{"formula": "AlCa3N3", "sg": "#14", "case": "Si_Al center, in the growth that favours it most", "xc": "r²SCAN with HSE06 band edges", "remark": "further charges may be stable", "formation energy with Fermi level in mid gap [eV]": 0.31}
{"formula": "ZrZnBi2O6", "sg": "#146", "case": "V_Zn center, in the growth that favours it most", "xc": "r²SCAN with HSE06 band edges", "formation energy with Fermi level in mid gap [eV]": 0.83}